Compound; System; Functional; Remark; Result
polar orthorhombic (Pca21) Hf0.5Zr0.5O2 with Sn on 6.25% of the cation sites; clamped to the polar phase's (001) plane at -2% biaxial strain, in its own lowest orientation, one quasi-random Hf15Zr15Sn2O64 cell; PBEsol; not checked against measurements; calculated band gap (counting any defect levels) 3.66 eV
polar orthorhombic (Pca21) HfO2 with Ti on 12.5% of the cation sites; (001) film at -2% biaxial strain, one quasi-random Hf28Ti4O64 cell, uniform polarization reversal through the tetragonal structure; HSE06 on r2SCAN+rVV10 geometries; the tetragonal structure is distorted; calculated band gap (at the transition state) 4.71 eV
calcium and hafnium co-doped Al0.75Sc0.25N, hexagonal BN-like polymorph with planarity enforced, 4.17% and 4.17% of cation sites respectively; stress-free, one quasi-random Al32Sc12Hf2Ca2N48 cell; HSE06 on r2SCAN+rVV10 geometries; this method missed its lab check; calculated band gap (counting any defect levels) 2.88 eV
layered hexagonal (held flat) GaN with Mg on 25% of the cation sites and W on 8.33% of the cation sites; stress-free, one quasi-random Ga32Mg12W4N48 cell; HSE06 on r2SCAN+rVV10 geometries; this method missed its lab check; calculated band gap (counting any defect levels) 0.94 eV